DFT results

## the transition state of the gas-phase ligand exchange SiH2I2 + Al(N(CH3)2)3 → SiHI2N(CH3)2 + AlH(N(CH3)2)2, singlet path
ωB97X-D3(BJ) results
Al-H distance (forming bond): 2.03 angstrom
Mayer bond order of the incipient Al···H bond: 0.19

## gas-phase formation of AlH2(CH3) and CH4 from AlH(CH3)2 and H2 by protonolysis
ωB97X-D3(BJ) results
Al-H bond length in the first product (bond formed by the reaction): 1.59 angstrom
Mayer bond order between the newly bonded Al and H atoms in the first product: 0.95
Hirshfeld partial charge on the Al atom of the first product: 0.52 e
distance between the newly bonded H and C atoms in the second product: 1.10 angstrom
H–C Mayer bond order in the second product (new bond): 1.00